Simulation summary

| Compound | Space group | Theory | Computed smallest direct gap [eV] |
|---|---|---|---|
| Cd2PbS2Te | P3m1 | TPSSh | 1.188 |